Relaxed structures from a DFT study of trisilylamine adsorbed on chlorinated rutile TiO2(110), with 2.6 terminal Cl and 2.6 bridging Cl per nm²

They can include metastable forms and reference structures, such as a clean host or a free molecule. Learned potentials proposed many of the starting structures, and made any amorphous part.

A slab (Cl6H21NO75Si3Ti36), relaxed in r2SCAN+rVV10 with the first 54 atoms held:
142
Lattice="10.9719 0 0 3.3121 10.4601 0 0 0 32" pbc="T T F"
H 0.694 0.504 5
H 3.074 2.247 5
H 5.455 3.991 5
H 7.835 5.734 5
H 10.216 7.477 5
H 12.597 9.221 5
H 6.2 1.511 5.433
O 2.484 1.582 5.391
O 4.865 3.325 5.391
H 8.581 3.255 5.433
H 10.962 4.998 5.433
O 7.245 5.068 5.391
H 2.371 6.741 5.433
O 9.626 6.812 5.391
H 4.751 8.485 5.433
O 12.007 8.555 5.391
H 7.132 10.228 5.433
O 3.415 10.299 5.391
O 6.676 0.872 6.001
O 9.057 2.615 6.001
O 11.438 4.358 6.001
O 2.846 6.102 6.001
O 5.227 7.845 6.001
O 7.608 9.588 6.001
Ti 0 0 7.27
Ti 5.486 0 7.27
O 9.032 0.152 7.27
O 4.321 1.591 7.27
Ti 2.381 1.743 7.27
Ti 7.867 1.743 7.27
O 11.413 1.895 7.27
O 6.701 3.335 7.27
Ti 4.761 3.487 7.27
Ti 10.247 3.487 7.27
O 2.821 3.639 7.27
O 9.082 5.078 7.27
Ti 1.656 5.23 7.27
Ti 7.142 5.23 7.27
O 5.202 5.382 7.27
O 11.463 6.821 7.27
Ti 4.037 6.973 7.27
Ti 9.523 6.973 7.27
O 7.583 7.125 7.27
O 2.871 8.565 7.27
Ti 6.417 8.717 7.27
Ti 11.903 8.717 7.27
O 9.963 8.869 7.27
O 5.252 10.308 7.27
O 6.676 0.872 8.538
O 9.057 2.615 8.538
O 11.438 4.358 8.538
O 2.846 6.102 8.538
O 5.227 7.845 8.538
O 7.608 9.588 8.538
O 0.027 0.003 9.277
O 2.407 1.74 9.305
O 4.759 3.457 9.29
O 7.163 5.222 9.272
O 9.549 6.974 9.285
O 11.913 8.709 9.284
Ti 5.906 4.31 10.443
Ti 13.113 9.581 10.393
O 8.628 0.712 10.535
Ti 1.281 0.92 10.507
O 10.997 2.454 10.541
Ti 9.068 2.623 10.548
O 7.137 2.752 10.537
O 2.417 4.204 10.542
O 9.504 4.491 10.538
O 4.801 5.948 10.528
Ti 8.36 6.121 10.471
O 11.893 6.248 10.53
O 7.179 7.688 10.534
O 3.297 7.992 10.526
O 9.566 9.439 10.543
Ti 7.61 9.592 10.524
O 5.688 9.734 10.538
Ti 6.695 0.851 10.575
O 4.763 1.01 10.565
Ti 11.461 4.346 10.593
Ti 2.856 6.097 10.554
Ti 5.231 7.836 10.644
Ti 10.685 7.792 10.604
Ti 3.595 2.62 10.717
O 4.803 3.496 11.825
O 7.168 5.208 11.759
O 9.533 6.963 11.812
O 11.927 8.717 11.817
O 3.311 10.44 11.804
O 2.384 1.727 11.851
O 11.46 4.367 12.5
O 2.847 6.107 12.495
O 5.212 7.86 12.537
O 7.611 9.586 12.5
O 6.713 0.878 12.578
O 9.065 2.589 12.565
Ti 7.157 5.229 13.528
Ti 11.891 8.723 13.64
Ti 3.328 10.449 13.6
Ti 7.891 1.758 13.688
O 11.406 1.87 13.824
O 6.75 3.345 13.833
O 2.863 3.623 13.839
O 9.074 5.076 13.818
O 5.256 5.398 13.766
Ti 3.935 6.902 13.802
O 7.564 7.092 13.763
Ti 6.475 8.752 13.787
O 9.986 8.867 13.826
O 5.23 10.291 13.843
O 9.049 0.137 13.878
O 4.343 1.609 13.873
Ti 10.394 3.585 13.854
O 11.453 6.853 13.875
O 2.867 8.572 13.861
Ti 8.687 10.412 13.891
Ti 2.374 1.755 14.008
Ti 4.79 3.519 14.011
Ti 1.691 5.238 13.959
Ti 9.519 6.97 13.98
O 11.472 4.373 15.032
O 2.868 6.107 15.02
O 7.584 9.561 14.99
Cl 9.101 2.663 15.643
Cl 5.301 7.763 15.646
Cl 6.677 0.786 15.662
H 11.913 8.662 15.791
H 3.364 10.267 15.848
Cl 2.288 1.773 16.229
Cl 4.929 3.719 16.219
Cl 9.299 6.98 16.21
H 11.94 6.672 17.223
Si 12.072 8.14 17.201
Si 3.418 10.057 17.342
N 13.671 8.535 17.712
H 3.72 6.071 17.786
H 4.812 10.046 17.807
H 10.302 0.73 17.899
H 11.029 8.841 17.979
Si 3.539 7.287 18.608
H 4.848 7.829 19.038
H 2.734 6.929 19.804

A slab (Cl6H21NO75Si3Ti36), relaxed in r2SCAN+rVV10 with the first 54 atoms held:
142
Lattice="10.9719 0 0 3.3121 10.4601 0 0 0 32" pbc="T T F"
H 0.694 0.504 5
H 3.074 2.247 5
H 5.455 3.991 5
H 7.835 5.734 5
H 10.216 7.477 5
H 12.597 9.221 5
H 6.2 1.511 5.433
O 2.484 1.582 5.391
O 4.865 3.325 5.391
H 8.581 3.255 5.433
H 10.962 4.998 5.433
O 7.245 5.068 5.391
H 2.371 6.741 5.433
O 9.626 6.812 5.391
H 4.751 8.485 5.433
O 12.007 8.555 5.391
H 7.132 10.228 5.433
O 3.415 10.299 5.391
O 6.676 0.872 6.001
O 9.057 2.615 6.001
O 11.438 4.358 6.001
O 2.846 6.102 6.001
O 5.227 7.845 6.001
O 7.608 9.588 6.001
Ti 0 0 7.27
Ti 5.486 0 7.27
O 9.032 0.152 7.27
O 4.321 1.591 7.27
Ti 2.381 1.743 7.27
Ti 7.867 1.743 7.27
O 11.413 1.895 7.27
O 6.701 3.335 7.27
Ti 4.761 3.487 7.27
Ti 10.247 3.487 7.27
O 2.821 3.639 7.27
O 9.082 5.078 7.27
Ti 1.656 5.23 7.27
Ti 7.142 5.23 7.27
O 5.202 5.382 7.27
O 11.463 6.821 7.27
Ti 4.037 6.973 7.27
Ti 9.523 6.973 7.27
O 7.583 7.125 7.27
O 2.871 8.565 7.27
Ti 6.417 8.717 7.27
Ti 11.903 8.717 7.27
O 9.963 8.869 7.27
O 5.252 10.308 7.27
O 6.676 0.872 8.538
O 9.057 2.615 8.538
O 11.438 4.358 8.538
O 2.846 6.102 8.538
O 5.227 7.845 8.538
O 7.608 9.588 8.538
O 0.027 0.003 9.277
O 2.407 1.74 9.305
O 4.759 3.457 9.29
O 7.163 5.222 9.272
O 9.549 6.975 9.285
O 11.913 8.709 9.284
Ti 5.906 4.31 10.443
Ti 13.113 9.581 10.393
O 8.628 0.712 10.536
Ti 1.28 0.921 10.506
O 10.997 2.454 10.542
Ti 9.069 2.625 10.548
O 7.137 2.752 10.537
O 2.416 4.204 10.542
O 9.504 4.492 10.538
O 4.801 5.948 10.528
Ti 8.358 6.124 10.471
O 11.893 6.248 10.53
O 7.179 7.689 10.534
O 3.297 7.992 10.526
O 9.565 9.439 10.544
Ti 7.61 9.594 10.524
O 5.688 9.734 10.538
Ti 6.696 0.851 10.575
O 4.763 1.011 10.565
Ti 11.461 4.348 10.594
Ti 2.857 6.097 10.554
Ti 5.23 7.837 10.644
Ti 10.685 7.792 10.604
Ti 3.596 2.62 10.717
O 4.803 3.496 11.825
O 7.168 5.208 11.759
O 9.533 6.963 11.812
O 11.927 8.717 11.818
O 3.311 10.44 11.804
O 2.383 1.727 11.851
O 11.459 4.368 12.5
O 2.847 6.107 12.495
O 5.212 7.86 12.537
O 7.611 9.586 12.5
O 6.712 0.878 12.578
O 9.064 2.59 12.565
Ti 7.156 5.229 13.528
Ti 11.89 8.724 13.64
Ti 3.329 10.448 13.6
Ti 7.891 1.758 13.688
O 11.405 1.871 13.824
O 6.749 3.346 13.833
O 2.862 3.623 13.839
O 9.073 5.077 13.818
O 5.256 5.399 13.767
Ti 3.935 6.903 13.802
O 7.563 7.092 13.762
Ti 6.475 8.752 13.786
O 9.985 8.868 13.826
O 5.229 10.291 13.843
O 9.048 0.138 13.878
O 4.343 1.61 13.873
Ti 10.393 3.586 13.855
O 11.453 6.853 13.875
O 2.866 8.573 13.861
Ti 8.686 10.413 13.891
Ti 2.372 1.756 14.007
Ti 4.79 3.518 14.012
Ti 1.69 5.239 13.959
Ti 9.518 6.971 13.98
O 11.471 4.374 15.032
O 2.867 6.107 15.02
O 7.583 9.562 14.99
Cl 9.1 2.665 15.643
Cl 5.3 7.763 15.646
Cl 6.676 0.786 15.663
H 11.91 8.663 15.792
H 3.365 10.265 15.847
Cl 2.287 1.772 16.228
Cl 4.927 3.72 16.22
Cl 9.297 6.981 16.21
H 11.938 6.673 17.224
Si 12.068 8.14 17.201
Si 3.413 10.059 17.342
N 13.667 8.537 17.714
H 3.712 6.072 17.792
H 4.805 10.052 17.814
H 10.293 0.732 17.892
H 11.025 8.841 17.979
Si 3.536 7.291 18.612
H 4.846 7.832 19.038
H 2.733 6.938 19.811

A slab (Cl6H21NO75Si3Ti36), relaxed in r2SCAN+rVV10 with the first 54 atoms held:
142
Lattice="10.9719 0 0 3.3121 10.4601 0 0 0 32" pbc="T T F"
H 0.694 0.504 5
H 3.074 2.247 5
H 5.455 3.991 5
H 7.835 5.734 5
H 10.216 7.477 5
H 12.597 9.221 5
H 6.2 1.511 5.433
O 2.484 1.582 5.391
O 4.865 3.325 5.391
H 8.581 3.255 5.433
H 10.962 4.998 5.433
O 7.245 5.068 5.391
H 2.371 6.741 5.433
O 9.626 6.812 5.391
H 4.751 8.485 5.433
O 12.007 8.555 5.391
H 7.132 10.228 5.433
O 3.415 10.299 5.391
O 6.676 0.872 6.001
O 9.057 2.615 6.001
O 11.438 4.358 6.001
O 2.846 6.102 6.001
O 5.227 7.845 6.001
O 7.608 9.588 6.001
Ti 0 0 7.27
Ti 5.486 0 7.27
O 9.032 0.152 7.27
O 4.321 1.591 7.27
Ti 2.381 1.743 7.27
Ti 7.867 1.743 7.27
O 11.413 1.895 7.27
O 6.701 3.335 7.27
Ti 4.761 3.487 7.27
Ti 10.247 3.487 7.27
O 2.821 3.639 7.27
O 9.082 5.078 7.27
Ti 1.656 5.23 7.27
Ti 7.142 5.23 7.27
O 5.202 5.382 7.27
O 11.463 6.821 7.27
Ti 4.037 6.973 7.27
Ti 9.523 6.973 7.27
O 7.583 7.125 7.27
O 2.871 8.565 7.27
Ti 6.417 8.717 7.27
Ti 11.903 8.717 7.27
O 9.963 8.869 7.27
O 5.252 10.308 7.27
O 6.676 0.872 8.538
O 9.057 2.615 8.538
O 11.438 4.358 8.538
O 2.846 6.102 8.538
O 5.227 7.845 8.538
O 7.608 9.588 8.538
O 0.031 0.001 9.272
O 2.412 1.74 9.304
O 4.763 3.456 9.294
O 7.164 5.217 9.276
O 9.548 6.97 9.284
O 11.914 8.706 9.278
Ti 5.91 4.309 10.443
Ti 13.113 9.577 10.376
O 8.629 0.711 10.531
Ti 1.289 0.921 10.505
O 10.999 2.453 10.541
Ti 9.071 2.622 10.549
O 7.139 2.752 10.545
O 2.416 4.201 10.54
O 9.505 4.489 10.541
O 4.802 5.946 10.524
Ti 8.364 6.119 10.482
O 11.896 6.247 10.533
O 7.182 7.687 10.528
O 3.299 7.991 10.535
O 9.566 9.438 10.542
Ti 7.61 9.59 10.527
O 5.688 9.731 10.542
Ti 6.697 0.848 10.569
O 4.765 1.009 10.57
Ti 11.464 4.344 10.595
Ti 2.857 6.096 10.55
Ti 5.237 7.83 10.643
Ti 10.674 7.782 10.606
Ti 3.598 2.618 10.725
O 4.8 3.499 11.834
O 7.17 5.216 11.772
O 9.534 6.961 11.811
O 11.921 8.72 11.807
O 14.277 10.449 11.79
O 2.384 1.723 11.85
O 11.463 4.367 12.505
O 2.855 6.085 12.493
O 5.239 7.838 12.537
O 7.613 9.567 12.503
O 6.715 0.873 12.576
O 9.069 2.591 12.568
Ti 7.167 5.226 13.541
Ti 11.895 8.721 13.614
Ti 3.328 10.444 13.576
Ti 7.889 1.759 13.685
O 11.411 1.863 13.833
O 6.753 3.344 13.84
O 9.085 5.079 13.843
O 5.266 5.393 13.785
Ti 3.947 6.893 13.787
O 7.582 7.084 13.828
O 2.873 8.564 13.811
Ti 6.479 8.737 13.81
O 9.993 8.861 13.842
O 5.222 10.273 13.825
O 9.048 0.135 13.87
O 4.344 1.6 13.867
O 2.856 3.6 13.87
Ti 10.403 3.58 13.86
O 11.474 6.86 13.89
Ti 8.689 10.401 13.876
Ti 2.376 1.728 14.037
Ti 4.785 3.509 14.015
Ti 1.699 5.233 13.964
Ti 9.537 6.964 14.058
O 11.48 4.368 15.038
O 2.883 6.102 15.013
O 7.588 9.562 14.994
Cl 6.666 0.796 15.649
Cl 9.105 2.659 15.645
Cl 5.257 7.802 15.652
H 12.141 8.758 15.903
H 14.097 10.19 15.904
Cl 2.282 1.611 16.25
Cl 4.906 3.689 16.224
Cl 9.448 6.986 16.273
Si 13.063 9.549 16.793
H 12.227 6.473 17.269
H 8.987 0.188 17.413
H 3.573 5.955 17.846
N 2.802 8.495 17.93
Si 2.398 6.805 18.143
H 0.71 0.2 18.692
H 5.337 8.619 18.753
Si 3.998 9.207 18.991
H 12.994 6.602 19.566
H 3.614 8.984 20.405

A slab (Cl6H21NO75Si3Ti36), relaxed in r2SCAN+rVV10 with the first 54 atoms held:
142
Lattice="10.9719 0 0 3.3121 10.4601 0 0 0 32" pbc="T T F"
H 0.694 0.504 5
H 3.074 2.247 5
H 5.455 3.991 5
H 7.835 5.734 5
H 10.216 7.477 5
H 12.597 9.221 5
H 6.2 1.511 5.433
O 2.484 1.582 5.391
O 4.865 3.325 5.391
H 8.581 3.255 5.433
H 10.962 4.998 5.433
O 7.245 5.068 5.391
H 2.371 6.741 5.433
O 9.626 6.812 5.391
H 4.751 8.485 5.433
O 12.007 8.555 5.391
H 7.132 10.228 5.433
O 3.415 10.299 5.391
O 6.676 0.872 6.001
O 9.057 2.615 6.001
O 11.438 4.358 6.001
O 2.846 6.102 6.001
O 5.227 7.845 6.001
O 7.608 9.588 6.001
Ti 0 0 7.27
Ti 5.486 0 7.27
O 9.032 0.152 7.27
O 4.321 1.591 7.27
Ti 2.381 1.743 7.27
Ti 7.867 1.743 7.27
O 11.413 1.895 7.27
O 6.701 3.335 7.27
Ti 4.761 3.487 7.27
Ti 10.247 3.487 7.27
O 2.821 3.639 7.27
O 9.082 5.078 7.27
Ti 1.656 5.23 7.27
Ti 7.142 5.23 7.27
O 5.202 5.382 7.27
O 11.463 6.821 7.27
Ti 4.037 6.973 7.27
Ti 9.523 6.973 7.27
O 7.583 7.125 7.27
O 2.871 8.565 7.27
Ti 6.417 8.717 7.27
Ti 11.903 8.717 7.27
O 9.963 8.869 7.27
O 5.252 10.308 7.27
O 6.676 0.872 8.538
O 9.057 2.615 8.538
O 11.438 4.358 8.538
O 2.846 6.102 8.538
O 5.227 7.845 8.538
O 7.608 9.588 8.538
O 0.029 -0.001 9.279
O 2.408 1.739 9.305
O 4.761 3.454 9.29
O 7.166 5.219 9.271
O 9.553 6.974 9.286
O 11.915 8.708 9.285
Ti 5.91 4.311 10.44
Ti 13.111 9.577 10.396
O 8.629 0.71 10.53
Ti 1.281 0.916 10.502
O 11 2.452 10.537
Ti 9.07 2.622 10.547
O 7.139 2.752 10.543
O 2.418 4.202 10.54
O 9.505 4.489 10.541
O 4.801 5.947 10.523
Ti 8.365 6.123 10.471
O 11.895 6.247 10.533
O 7.181 7.687 10.53
O 3.299 7.992 10.532
O 9.566 9.437 10.543
Ti 7.611 9.589 10.526
O 5.687 9.732 10.542
Ti 6.698 0.847 10.57
O 4.765 1.009 10.568
Ti 11.465 4.344 10.589
Ti 2.859 6.096 10.556
Ti 5.234 7.833 10.649
Ti 10.687 7.789 10.613
Ti 3.601 2.619 10.716
O 4.801 3.502 11.824
O 7.164 5.215 11.758
O 9.533 6.961 11.811
O 11.928 8.718 11.825
O 14.278 10.448 11.806
O 2.388 1.722 11.851
O 11.469 4.359 12.498
O 2.852 6.106 12.496
O 5.219 7.847 12.54
O 7.611 9.569 12.501
O 6.721 0.864 12.574
O 9.076 2.574 12.563
Ti 7.163 5.225 13.526
Ti 3.33 10.452 13.6
Ti 7.894 1.749 13.682
Ti 11.894 8.72 13.653
O 4.365 1.605 13.844
O 11.426 1.871 13.847
O 6.75 3.341 13.818
Ti 10.406 3.574 13.847
O 9.081 5.066 13.793
O 5.262 5.397 13.772
Ti 3.942 6.896 13.808
O 7.571 7.083 13.79
Ti 6.476 8.736 13.807
O 9.985 8.852 13.839
O 5.227 10.276 13.826
O 9.048 0.138 13.889
O 2.865 3.604 13.852
O 11.467 6.848 13.875
O 2.869 8.578 13.882
Ti 8.694 10.392 13.875
Ti 2.402 1.733 13.987
Ti 4.8 3.514 14.011
Ti 1.697 5.228 13.957
Ti 9.53 6.947 14.004
O 11.474 4.366 15.03
O 2.879 6.085 15.017
O 7.588 9.558 14.991
Cl 9.07 2.696 15.633
Cl 6.669 0.787 15.655
Cl 5.268 7.793 15.659
H 11.791 8.641 15.81
H 10.972 0.115 15.856
Cl 2.434 1.637 16.22
Cl 4.944 3.722 16.218
Cl 9.349 6.879 16.221
H 2.611 7.709 17.073
Si 12.342 8.497 17.216
Si 10.914 0.271 17.354
H 10.94 1.686 17.763
N 12.702 10.057 17.837
H 4.382 9.951 17.902
H 11.321 7.82 18.031
H 8.113 1.855 18.407
Si 8.304 0.468 18.889
H 10.323 10.207 18.907
H 8.859 0.523 20.265

A slab (Cl6H21NO75Si3Ti36), relaxed in r2SCAN+rVV10 with the first 54 atoms held:
142
Lattice="10.9719 0 0 3.3121 10.4601 0 0 0 32" pbc="T T F"
H 0.694 0.504 5
H 3.074 2.247 5
H 5.455 3.991 5
H 7.835 5.734 5
H 10.216 7.477 5
H 12.597 9.221 5
H 6.2 1.511 5.433
O 2.484 1.582 5.391
O 4.865 3.325 5.391
H 8.581 3.255 5.433
H 10.962 4.998 5.433
O 7.245 5.068 5.391
H 2.371 6.741 5.433
O 9.626 6.812 5.391
H 4.751 8.485 5.433
O 12.007 8.555 5.391
H 7.132 10.228 5.433
O 3.415 10.299 5.391
O 6.676 0.872 6.001
O 9.057 2.615 6.001
O 11.438 4.358 6.001
O 2.846 6.102 6.001
O 5.227 7.845 6.001
O 7.608 9.588 6.001
Ti 0 0 7.27
Ti 5.486 0 7.27
O 9.032 0.152 7.27
O 4.321 1.591 7.27
Ti 2.381 1.743 7.27
Ti 7.867 1.743 7.27
O 11.413 1.895 7.27
O 6.701 3.335 7.27
Ti 4.761 3.487 7.27
Ti 10.247 3.487 7.27
O 2.821 3.639 7.27
O 9.082 5.078 7.27
Ti 1.656 5.23 7.27
Ti 7.142 5.23 7.27
O 5.202 5.382 7.27
O 11.463 6.821 7.27
Ti 4.037 6.973 7.27
Ti 9.523 6.973 7.27
O 7.583 7.125 7.27
O 2.871 8.565 7.27
Ti 6.417 8.717 7.27
Ti 11.903 8.717 7.27
O 9.963 8.869 7.27
O 5.252 10.308 7.27
O 6.676 0.872 8.538
O 9.057 2.615 8.538
O 11.438 4.358 8.538
O 2.846 6.102 8.538
O 5.227 7.845 8.538
O 7.608 9.588 8.538
O 0.037 0.001 9.303
O 2.403 1.73 9.33
O 4.762 3.451 9.306
O 7.18 5.226 9.298
O 9.55 6.969 9.323
O 11.904 8.693 9.306
Ti 5.961 4.347 10.378
Ti 13.107 9.58 10.385
Ti 6.686 0.865 10.518
Ti 9.07 2.608 10.507
Ti 11.453 4.348 10.509
O 4.804 5.936 10.537
Ti 2.856 6.094 10.501
Ti 5.239 7.834 10.514
O 3.303 7.989 10.548
Ti 7.622 9.579 10.495
O 8.63 0.712 10.551
Ti 1.253 0.895 10.572
O 4.759 1.013 10.571
O 11.002 2.451 10.562
Ti 3.54 2.575 10.596
O 7.132 2.757 10.558
O 2.425 4.201 10.55
O 9.512 4.494 10.564
Ti 8.405 6.134 10.553
O 11.9 6.245 10.558
O 7.175 7.681 10.554
Ti 10.689 7.807 10.599
O 9.566 9.437 10.563
O 5.678 9.72 10.569
O 4.797 3.488 11.847
O 7.151 5.201 11.81
O 11.937 8.725 11.843
O 14.273 10.438 11.83
O 2.393 1.728 11.87
O 9.539 6.965 11.864
O 11.469 4.361 12.531
O 2.874 6.105 12.55
O 7.622 9.572 12.53
O 6.707 0.886 12.612
O 9.056 2.605 12.609
O 5.215 7.808 12.594
Ti 4.775 3.479 13.647
Ti 7.165 5.217 13.576
Ti 11.912 8.719 13.639
Ti 3.327 10.446 13.616
Ti 7.881 1.748 13.707
Ti 4.025 6.937 13.691
O 5.245 5.378 13.836
Ti 6.503 8.775 13.813
O 5.224 10.273 13.846
O 9.049 0.14 13.904
O 4.343 1.606 13.879
O 11.409 1.859 13.857
O 6.714 3.354 13.918
Ti 10.378 3.541 13.85
O 2.863 3.611 13.88
O 9.081 5.076 13.861
Ti 12.568 5.21 13.862
O 11.502 6.853 13.903
O 7.584 7.081 13.871
O 2.877 8.554 13.886
O 10.004 8.864 13.88
Ti 8.725 10.378 13.881
Ti 2.401 1.736 14.021
Ti 9.516 6.958 14.046
O 11.492 4.374 15.027
O 7.596 9.563 15.018
O 2.901 5.975 15.186
Cl 6.627 0.849 15.691
Cl 9.113 2.687 15.683
Cl 5.246 7.801 15.683
H 12.213 8.837 15.94
H 14.062 10.377 15.917
Cl 2.31 1.609 16.256
Cl 9.527 6.957 16.282
Cl 4.815 3.93 16.452
Si 3.239 5.3 16.643
Si 13.065 9.723 16.823
H 2.076 4.55 17.133
H 8.857 0.242 17.456
H 3.748 6.282 17.604
H 3.843 8.496 17.718
N 2.952 8.872 18.02
Si 13.418 8.493 19.632
H 13.167 7.038 19.8
H 12.159 9.236 19.864
H 3.478 8.897 20.616

A slab (Cl6H21NO75Si3Ti36, net moment 2 μB), relaxed in r2SCAN+rVV10 with the first 54 atoms held:
142
Lattice="10.9719 0 0 3.3121 10.4601 0 0 0 32" pbc="T T F"
H 0.694 0.504 5
H 3.074 2.247 5
H 5.455 3.991 5
H 7.835 5.734 5
H 10.216 7.477 5
H 12.597 9.221 5
H 6.2 1.511 5.433
O 2.484 1.582 5.391
O 4.865 3.325 5.391
H 8.581 3.255 5.433
H 10.962 4.998 5.433
O 7.245 5.068 5.391
H 2.371 6.741 5.433
O 9.626 6.812 5.391
H 4.751 8.485 5.433
O 12.007 8.555 5.391
H 7.132 10.228 5.433
O 3.415 10.299 5.391
O 6.676 0.872 6.001
O 9.057 2.615 6.001
O 11.438 4.358 6.001
O 2.846 6.102 6.001
O 5.227 7.845 6.001
O 7.608 9.588 6.001
Ti 0 0 7.27
Ti 5.486 0 7.27
O 9.032 0.152 7.27
O 4.321 1.591 7.27
Ti 2.381 1.743 7.27
Ti 7.867 1.743 7.27
O 11.413 1.895 7.27
O 6.701 3.335 7.27
Ti 4.761 3.487 7.27
Ti 10.247 3.487 7.27
O 2.821 3.639 7.27
O 9.082 5.078 7.27
Ti 1.656 5.23 7.27
Ti 7.142 5.23 7.27
O 5.202 5.382 7.27
O 11.463 6.821 7.27
Ti 4.037 6.973 7.27
Ti 9.523 6.973 7.27
O 7.583 7.125 7.27
O 2.871 8.565 7.27
Ti 6.417 8.717 7.27
Ti 11.903 8.717 7.27
O 9.963 8.869 7.27
O 5.252 10.308 7.27
O 6.676 0.872 8.538
O 9.057 2.615 8.538
O 11.438 4.358 8.538
O 2.846 6.102 8.538
O 5.227 7.845 8.538
O 7.608 9.588 8.538
O 0.03 0.005 9.301
O 2.399 1.734 9.329
O 4.76 3.458 9.304
O 7.175 5.23 9.297
O 9.546 6.973 9.322
O 11.902 8.7 9.304
Ti 5.959 4.349 10.38
Ti 13.106 9.581 10.387
Ti 6.685 0.865 10.513
Ti 9.069 2.61 10.504
Ti 11.451 4.348 10.506
O 4.803 5.936 10.541
Ti 2.854 6.093 10.5
Ti 5.238 7.836 10.511
O 3.298 7.994 10.549
Ti 7.622 9.58 10.491
O 8.63 0.713 10.556
Ti 1.252 0.896 10.571
O 4.754 1.019 10.574
O 11.002 2.451 10.567
Ti 3.54 2.574 10.596
O 7.128 2.763 10.559
O 2.425 4.201 10.555
O 9.507 4.5 10.566
Ti 8.404 6.135 10.554
O 11.896 6.251 10.56
O 7.174 7.68 10.559
Ti 10.688 7.806 10.599
O 9.566 9.437 10.567
O 5.673 9.726 10.571
O 4.794 3.491 11.849
O 7.148 5.204 11.812
O 11.933 8.727 11.845
O 14.271 10.441 11.833
O 2.39 1.731 11.87
O 9.537 6.969 11.864
O 11.466 4.364 12.535
O 7.619 9.576 12.533
O 6.704 0.89 12.617
O 9.053 2.609 12.614
O 2.871 6.109 12.554
O 5.211 7.811 12.599
Ti 4.772 3.482 13.647
Ti 7.162 5.22 13.577
Ti 11.908 8.723 13.64
Ti 3.324 10.448 13.616
Ti 7.878 1.751 13.708
Ti 4.022 6.94 13.692
Ti 10.376 3.543 13.849
O 5.242 5.381 13.838
Ti 6.499 8.78 13.813
O 5.221 10.277 13.848
O 9.046 0.144 13.904
O 4.34 1.609 13.88
O 11.406 1.862 13.858
O 6.711 3.357 13.919
O 2.859 3.614 13.88
O 9.078 5.08 13.864
Ti 12.563 5.215 13.864
O 11.499 6.856 13.905
O 7.581 7.084 13.873
O 2.873 8.558 13.889
O 10 8.867 13.882
Ti 8.722 10.381 13.881
Ti 2.398 1.74 14.02
Ti 9.512 6.961 14.047
O 11.489 4.376 15.028
O 7.592 9.566 15.019
O 2.899 5.975 15.189
Cl 6.622 0.853 15.692
Cl 9.11 2.689 15.685
Cl 5.242 7.806 15.686
H 12.187 8.842 15.927
H 14.051 10.367 15.929
Cl 2.306 1.611 16.255
Cl 9.525 6.961 16.283
Cl 4.814 3.923 16.448
Si 3.24 5.295 16.643
Si 13.041 9.715 16.823
H 2.077 4.548 17.136
H 8.837 0.235 17.458
H 3.758 6.271 17.607
H 3.798 8.46 17.72
N 2.908 8.841 18.018
Si 13.349 8.443 19.617
H 13.075 6.99 19.76
H 12.099 9.201 19.847
H 3.405 8.816 20.618
